- 4H-silicon carbide (P6_3mc, No. 186), missing Si atom complexed with a C-on-Si antisite, 4H polytype, charge -3, spin 1/2, on the hexagonal site of Si and the quasi-cubic site of Si, about Cs symmetry, nucleus: Si with 4 C at 1.87 to 1.89 Å, 4.64 Å from the atom with the most spin, mean of 2 alike: r²SCAN on HSE06 geometries (remark: the isotropic part lacks core polarization) isotropic ²⁹Si hyperfine parameter A_iso -9.64 MHz, ²⁹Si dipolar hyperfine coupling T (A∥ = a_iso + 2T) -1.55 MHz
- silicon, substitutional Zn complexed with substitutional In, charge 0, spin 1/2, about Cs symmetry, nucleus: Si with 1 Zn at 2.32 Å and 3 Si at 2.33 to 2.36 Å, 4.07 Å from the atom with the most spin: PBEsol on HSE06 geometries (remark: the cell is far too small for this state; rough, as it's sensitive to the k-mesh; the isotropic part lacks core polarization) isotropic ²⁹Si hyperfine parameter A_iso 5.23 MHz, ²⁹Si dipolar hyperfine coupling T (A∥ = a_iso + 2T) -1.08 MHz
- α-quartz silicon dioxide, substitutional Re on the Si site, charge -1, spin 2, about C2 symmetry, nucleus: Si with 4 O at 1.58 to 1.63 Å, 3.18 Å from the atom with the most spin, mean of 2 alike: HSE (remark: the ground state is unsure; the isotropic part lacks core polarization) isotropic ²⁹Si hyperfine parameter A_iso -6.32 MHz, ²⁹Si dipolar hyperfine coupling T (A∥ = a_iso + 2T) -0.71 MHz
- β-silicon nitride (P6_3/m, No. 176), C interstitial defect, charge +3, spin 1/2, about Cs symmetry, nucleus: Si with 4 N at 1.70 to 1.87 Å, 2.35 Å from the atom with the most spin, mean of 2 alike: r²SCAN on HSE06 geometries (remark: the isotropic part lacks core polarization) isotropic ²⁹Si hyperfine parameter A_iso -29.9 MHz, ²⁹Si dipolar hyperfine coupling T (A∥ = a_iso + 2T) -0.94 MHz
- zincblende Si0.5Ge0.5 (F-43m, No. 216), missing Si atom, an ordered alloy, charge +1, spin 1/2, about C3v symmetry, nucleus: Si with 4 Ge at 2.40 to 2.41 Å, 6.11 Å from the atom with the most spin, mean of 3 alike: r²SCAN on HSE06 geometries (remark: sensitive to the k-mesh; the isotropic part lacks core polarization) isotropic ²⁹Si hyperfine parameter A_iso -12.9 MHz, ²⁹Si dipolar hyperfine coupling T (A∥ = a_iso + 2T) -2.28 MHz
- sinoite (disilicon dinitride oxide), missing N atom, charge 0, spin 1/2, about C1 symmetry, nucleus: Si with 1 O at 1.62 Å and 2 N at 1.72 to 1.74 Å, with the most spin: DD-PBE0 on HSE06 geometries (remark: a lower, rearranged state exists; the state is in doubt; the isotropic part lacks core polarization) isotropic ²⁹Si hyperfine parameter A_iso -682 MHz, ²⁹Si dipolar hyperfine coupling T (A∥ = a_iso + 2T) -45.4 MHz